Simulation summary

r²SCAN+D3(BJ) gives a neutral Sn vacancy in In3Sn (space group P4/mmm) (32-atom cell) (remark: doubtful) a density of states N(E) averaged over approximately EF ± 0.4 eV of 0.460 states/eV per atom. DD-RSH-CAM predicts that a neutral Ir-site vacancy (V_Ir) (site 1 of 2) in rhombohedral Sc3IrO6 (space group R-3) (calculated in a cell of 40 atoms) (remark: doubtful) has a computed largest Eg near the Fermi energy of 2.668 eV. vdW-DF-C09 predicts that the (100) facet of orthorhombic HgZnTe2 (space group Pna2_1) (7.7 Å thick) has a conduction band minimum below the vacuum level of 3.90 eV. rVV10 predicts that a neutral Sb-site vacancy (v_Sb) (site 1 of 2) in monoclinic VSb2Se4 (space group C2/m) (calculated in a cell of 28 atoms) (remark: doubtful: it relaxed to a cell whose proportions differ from the given one's by over 8%) has a density of states N(E) averaged over approximately EF ± 0.4 eV of 0.443 states/eV per atom, a spin polarization around the Fermi energy of 95.46 %, a net spin magnetic moment per cell of 9 μB and a largest on-site spin moment of 2.333 μB. GGA-PBEsol predicts that rhombohedral Fe5Ni3 (space group R3m) (remark: doubtful) has a density of states N(E) averaged over approximately EF ± 0.4 eV of 1.333 states/eV per atom, a spin polarization around the Fermi energy of -12.25 % and a largest on-site spin moment of 2.381 μB. HSE gives the (11-20) surface of Sc2PBi (space group R3m) (5.6 Å film) (remark: doubtful: it includes the strain energy of another functional's geometry) a surface formation energy of 1.14 J/m^2. mTASK predicts that the (010) facet of monoclinic Cd3Se2Te (space group Cc) (3.8 Å thick) has a VBM depth below vacuum of 5.57 eV. GGA-PBEsol predicts that a neutral Sn-on-S antisite (Sn_S) (next to 2 Mo and 1 W) in a sheet of SnWMoS6 (calculated in a cell of 27 atoms) (remark: doubtful) has a work function of 4.98 eV.